Computed values

At the HSE06 on r2SCAN geometries level, an O atom (bonded to 1 In, 1 Ga and 2 Zn; 3.94 Å from the defect) at an O vacancy holding one H (charge -1; as H on metal; the missing O was bonded to 1 In, 2 Ga and 1 Zn; nearest metals Ga at 2.0 Å, Zn at 2.0 Å, Ga at 2.2 Å, In at 2.4 Å and Zn at 3.3 Å) in amorphous InGaZnO4 (remark: such values missed their lab check; a learned potential made the glass; it may ionize in a larger cell; metals trap two of the electrons, and in HSE06 such forms are almost never as stable as charge +1) shows a ¹⁷O C_Q of -2.00 MHz.